First-principles data

We ran DFT-LDA on a neutral B monovacancy (V_B) in B1 N1 (Fmm2) (24-atom supercell) (remark: doubtful: the moment doesn't fit the electron count, so bands are partly filled on this k-mesh) and found that its theoretical maximum gap around the Fermi energy is 2.435 eV and its theoretical energy gap between occupied and unoccupied states is 0.000 eV. As measured, undoped B1 N1 (hexagonal, P63/mmc) has a band gap of 5.9 eV (direct).

When Sc2Au2SnGe (P-4m2) is calculated with r²SCAN, the theoretical maximum gap around the Fermi energy is 0.290 eV and the theoretical energy gap between occupied and unoccupied states is 0.290 eV.